Calculations on a sheet of GeBiSbSe4 with sX-LDA yield a calculated bandgap of 0.1 eV.